DFT results

Calculations on HfTiCu [P4/mmm, No. 123] with DFT-HSE06 yield an electronic density of states near the Fermi level (within about 0.2 eV) of 0.384 states/eV per atom. Calculations on a (1 0 0)-oriented surface of LaRhPdSi2 [I-4m2, No. 119] (8.3 Å thin film) with DFT-r2SCAN yield a work function φ of 3.99 eV. Calculations on MgAu2Bi [P4/mmm, No. 123] with DFT-r2SCAN yield a lattice parameter a of 3.448 Å, a lattice constant c of 7.017 Å, a density ρ of 12.48 g/cm^3, an average distance from each atom to its closest neighbor of 2.920 Å and a smallest interatomic separation of 2.824 Å. Calculations on the neutral point defect Ge_As (5-fold site) in La2Ir4GeAs3 [P-4m2, No. 115] (30-atom simulation cell, with respect to the elemental phases) with r2SCAN+SOC (remark: doubtful: it includes the strain energy of another functional's geometry) yield a formation enthalpy of -0.09 eV. Calculations on the (001) surface of Mn2Zn5 [C2/c] (10.2 Å film) with r2SCAN+rVV10 (remark: not the ground state) yield a magnetic moment per atom of 1.13 Bohr magnetons per atom. With MS1, we obtain for the neutral point defect As_P (site 6 of 6) in Ga7P6As [Cm, No. 8] (28-atom simulation cell, with respect to the elemental phases) (remark: doubtful: it includes the strain energy of another functional's geometry) a formation enthalpy of 0.21 eV. Calculations on a (110) slab of Fe4Ir (film thickness ~9 Å, {310}-oriented with respect to the parent cubic axes, Mn in place of the outermost Fe) with DFT-r2SCAN yield a computed bandgap energy of 0.00 eV. Calculations on the point defect Ti_V (8-fold site) in V5B2C [I4/mcm, No. 140] (10% Ti substitution) with r2SCAN+D3(BJ) yield an electronic density of states near the Fermi level (within about 0.4 eV) of 0.517 states/eV per atom. With DFT-r2SCAN, we obtain for a (0 1 0)-oriented surface of CsRbTlSb [Imm2, No. 44] (6.2 Å thin film) an E_vac − E_VBM of 1.41 eV. Calculations on the point defect Pd_Ni in SrNi2Ge [P63/mmc, No. 194] (substituted fraction x = 1/16) with DFT (LDA) yield an electronic density of states near the Fermi level (within about 0.4 eV) of 0.619 states/eV per atom. With DFT-HSE06, we obtain for a (0 1 0)-oriented surface of SrN6 [Fddd, No. 70] (11.5 Å thin film) an E_vac − E_VBM of 6.37 eV. With DFT-r2SCAN, we obtain for the point defect Na_Al in purple plague (AuAl2) (substituted fraction x = 1/32) a lattice parameter a of 6.030 Å, a ⟨dNN⟩ (dopant site, 4-fold coordination) of 2.728 Å and a volume change per atom of 0.975 %. With r2SCAN+D3(BJ)-ATM, we obtain for the (10-11) surface of BaMg2P2O8 [P-3] (12.0 Å film) (remark: doubtful: it includes the strain energy of another functional's geometry) a surface energy per unit area of 0.57 J m-2. Calculations on In substituting for Zn in Ca3ZnO [R-3m] (1 in 7) with DFT-PBEsol yield an electronic density of states near the Fermi level (within about 0.4 eV) of 0.610 states/eV per atom. Calculations on the neutral point defect V_O (next to 2 Ir and 1 Ru) in RuIr3O8 [R-3, No. 148] (24 atoms/cell) with DFT-PBEsol (remark: doubtful: the average over energy may be far from the value at the Fermi level itself, and can even change the other way) yield an electronic density of states near the Fermi level (within about 0.4 eV) of 0.616 states/eV per atom. Calculations on Be2ZnCdSi4P8 [C2] with PET-OMat-S (machine-learned potential) yield a Hill-averaged shear modulus GH of 45.07 GPa, a VRH-averaged elastic modulus E of 113.6 GPa, a highest zone-center phonon frequency of the computed cell of 615.1 cm-1, a mixing energy relative to BeZnSi2P4 and BeCdSi2P4 in the Ama2 structure of -0.466 meV/atom, a Poisson's ratio from the Hill-averaged bulk and shear moduli of 0.261 and a vL (polycrystal) of 6.735 km/s.